Calculated properties

rhombohedral InAuZn₂O₄(101̄4) (R3̄m) by DFT (r2SCAN) => surface energy 0.93 J/m²
tetragonal InTi (P4/mmm) by DFT (PBEsol) => calculated density 7.33 g/cm^3, decomposition energy ΔEd (compound minus competing phases) -27 meV per atom, electronic DOS g(EF) 0.79 per eV per atom
triclinic SrCaFeP₂O₈ (P1̄) by r²SCAN+U => atomic volume 12.7 Å³ per atom
tetragonal AlCo₃ (P4/mmm) by DFT (r2SCAN) => atomic volume 11.3 Å³ per atom
orthorhombic CrMoSi (Pnma), double counting: fixed, bands: r2scan, kelvin: 600 by r²SCAN+DMFT at 600 K with a fixed double counting => magnetic-ion PDOS normalized to the total DOS at the poorer DMFT gap edge (0 when the gap is absent or determined by a wide band) 0.00 %
CsPN2 (C2/c) by hybrid DFT (HSE06) => total magnetic moment per atom 0.00 Bohr magnetons per atom
tetragonal Sc₂CaSrO₅ (P4/mmm) by DFT (r2SCAN) => calculated minimum direct band gap 2.46 eV
triclinic Ge₃MoO₉ (P1) by DFT (r2SCAN) => calculated density 4.94 g/cm^3, decomposition energy ΔEd (compound minus competing phases) 125 meV per atom, atomisation energy per atom 5.07 eV/atom